First-principles data

## Sn3GeC2 (I-4m2, no. 119)
PET-MAD-S 1.6 (machine-learned potential) results
remark: doubtful: the cell and its end members may not have kept one structure
energy of mixing from Ge2C and Sn2C in the I-4m2 structure: 0.671 meV/atom